A freestanding NW (wire axis ∥ [111], D = 0.47 nm) of Mo [Im-3m] (3-atom cell, competing spin state with max. moment magnitude 0.41 μ_B and Σm_i = 1.22 μ_B) was studied in DFT-r2SCAN (remark: the relaxation wasn't fully converged; magnetic here, unlike the bulk, perhaps spuriously; its moments are unsure; functionals differ widely on its moments), where its relative energy per 3-atom cell (above its spin state with moments of up to 0.57 μB that sum to 0.87 μB) equals 0.001 eV.